Simulation summary

r2SCAN+rVV10 gives Zn2Hg2Se3Te (space group R3m, No. 160) an average volume per atom of 27.1 Å3/atom.